First-principles data

Compound & Space group & System & Functional & Remark & ²⁹Si Fermi contact term [MHz] & ²⁹Si dipolar hyperfine coupling T (A∥ = a_iso + 2T) [MHz] \\
\hline
diamond cubic Si & Fd-3m & substitutional niobium, charge 0, spin 1/2, about D2d symmetry, nucleus: Si with 4 Si at 2.35 to 2.36 Å, 4.5 Å from the atom with the most spin, mean of 4 alike & PBEsol on HSE06 geometries & the isotropic part lacks core polarization & 1.13 & 0.18 \\